Simulation summary

r²SCAN gives Cr replacing Au at the peak of the γ-surface path for a 1/6[11$\bar{2}$] displacement on (111) in Au [Fm$\bar{3}$m] a Q$_{Bader}$(Cr), site nearest the fault plane of 1.02 e, a nearest-neighbor distance of Cr on the site nearest the fault plane of 2.825 angstrom, a Bader charge on Cr in the bulk-like region far from the fault of 1.03 e, a d$_{NN}$(Cr) far from the fault of 2.886 angstrom and a relaxation volume far from the fault of -1.8 Å³. DD-PBE0 on HSE06 geometries predicts that a pair made of Au on a lattice site and interstitial Li ($\mathrm{Au_{Si}}$–$\mathrm{Li_{i}}$) in Si-I (charge -1, spin 1/2, about C1 symmetry, nucleus: Si with 3 Si at 2.34 to 2.37 Å, 1 Au at 2.44 Å and 1 Li at 2.71 Å, with the most spin) (remark: the isotropic part lacks core polarization) has a ²⁹Si isotropic hyperfine coupling constant of -153 MHz and an anisotropic ²⁹Si hyperfine constant b (A∥ = a + 2b) of -27.2 MHz. r2SCAN+rVV10 predicts that a Ga DB backed by three N atoms near the interface of SiO$_2$ with the polar faces of Al$_{0.25}$Ga$_{0.75}$N (0.6 Å into the Al0.25Ga0.75N from interface 1, the metal face, (0001), of Al0.25Ga0.75N against SiO2, total charge 0, reaction: among the atoms of Ga• + NH3, a step that breaks N-H and forms Ga-H) (remark: one path at one site in one model; a more direct path may be much lower; not checked against measurements) has an E$_a$,fwd of 1.32 eV and a backward barrier of 0.05 eV. HSE06 gives C on O's site next to Y on Zr's site in HfZrO4 [Pc] (polar orthorhombic phase, Hf and Zr in alternate (001) planes, charge +2, spin 1/2, on the O site with 2 Hf and 2 Zr at a mean 2.19 Å, about C1 symmetry, nucleus: O with 1 C at 1.39 Å, 2 Zr at 2.19 to 2.36 Å and 1 Hf at 2.27 Å, 1.39 Å from the atom with the most spin) an oxygen-17 hyperfine interaction tensor eigenvalue closest to zero of 2.93 MHz, a ¹⁷O HFC principal value A$_{ii}$ (second largest in magnitude) of 5.20 MHz, a largest-magnitude principal value of the ¹⁷O hyperfine tensor of -37.4 MHz and a core-polarisation term of the isotropic ¹⁷O HFCC of 9.68 MHz. LAK on r2SCAN+rVV10 geometries predicts that 2H-MoS2 (P63/mmc) with Fe on 4.17% of the Mo sites (7.7×10²⁰ cm⁻³) (bulk layered crystal, periodic array of neutral dopants, at the undoped r2SCAN+rVV10 lattice, site symmetry mm2, no spin-orbit coupling) (remark: not checked against measurements; another form is close in energy, and other methods may prefer it) has a net magnetic moment per dopant of 2 Bohr magnetons, a μ(Fe) of 1.75 Bohr magnetons and a magnetic moment on the atoms neighboring Fe of -0.13 Bohr magnetons. r2SCAN+rVV10//rev-vdW-DF2 gives the decomposition of MoO$_2$Br$_2$* to MoO$_2$Br* + Br* over silicon-terminated Mo$_3$Si(110) with preadsorbed oxygen (11.8 atoms/nm²) (supercell area of 1.35 nm²) (remark: the same calculation in rev-vdW-DF2 missed its lab check on clean surfaces' barriers; the surface itself rearranges; the layer rearranges into a higher form than its reference, and a lower one may exist; the layer has a lower arrangement that the search missed; the saddle has no imaginary mode on a rigid slab) an E$_{TS}$ − E$_{IS}$, with the adsorbed reactant as initial state of 0.43 eV. rev-vdW-DF2 predicts that the band of the O-H stretch of hydrogen-bonded OH bonded to two Al (the higher in wavenumber of 2 such; one mode per cell) at the reacting site before the step O-H* + O-HfCl3* → (O)2HfCl2* + HCl (earlier: HfCl4 binds at O-H and loses Cl as HCl) on hydroxylated α-Al$_2$O$_3$(0001) with a bridging OH density of 15.3 nm⁻² (1.4 nm² surface cell) (remark: such values missed their lab check in r2SCAN+rVV10) has a harmonic wavenumber of 3559 cm^-1. HISS gives a Zn-for-Ti substitution ($\mathrm{Zn_{Ti}}$) in anatase TiO$_2$ (spin magnetic moments of 1 and 0 μB in charge states +1 and 0, respectively) (remark: the same atoms are lower as another defect; such values missed their lab check) an emission FWHM at 0 K for electron capture in charge state +1 of 0.65 eV. RPBE on r2SCAN geometries gives a Cr-for-Ti substitution ($\mathrm{Cr_{Ti}}$) in Ti$_2$AlN [P6$_3$/mmc] a local magnetic moment on Cr of 1.75 Bohr magnetons. RPBE//r2SCAN+rVV10 predicts that the reaction O-AlMeCl* + H2O → O-AlCl(OH)* + CH4 (co-reactant's ligand exchange; following O-H* + AlMe2Cl → O-AlMeCl* + CH4; the grafted Al is bonded to one O and one OH of the surface) on amorphous HfO$_2$ surface with 6.7 OH groups per square nanometer (cell area 1.19 nm²) (remark: not checked against measurements; one patch of a glass that a learned potential made) has a reactant adsorption energy (negative if bound) of -0.15 eV, a reaction energy after byproduct desorption, relative to the separated reactants of -1.25 eV, a reaction energy ΔE from non-interacting reactants to adsorbed products, desorption not included of -1.13 eV and an E$_{des}$ of the gas-phase product of -0.13 eV. r2SCAN+rVV10 on r2SCAN geometries gives brittle cleavage along a (111) sheet of In solutes occupying Cu lattice sites in Cu [Fm$\bar{3}$m] (Γ_In = 6.03 nm⁻² (1 per 3 primitive 2D cells), cell charge q = 0, cleaved between atomic planes spaced by 2.06 Å) (remark: not checked against measurements) a change in unrelaxed cleavage energy per In atom with respect to the pristine crystal of -0.95 eV, a critical stress σ$_c$ for rigid cleavage, estimated at the r²SCAN peak-stress opening of 18.0 GPa and a relative change in maximum cleavage stress with respect to the pristine crystal, estimated at the separation where the r²SCAN traction peaks of -25.2 %. PBEsol ΔSCF on r2SCAN+rVV10 geometries predicts that an O atom (bonded to 3 Ir of the surface) of the adsorbed product of the step MoO2Cl2 → MoOCl2* + O* on bare Ir(111) slab (coverage 0.98 × 10¹⁴ cm⁻²) (remark: its lab check passed, but had no case like this; the product may have lower forms) has an O 1s core-level binding energy relative to E$_F$ (calibrated against one experimental peak) of 530.47 eV.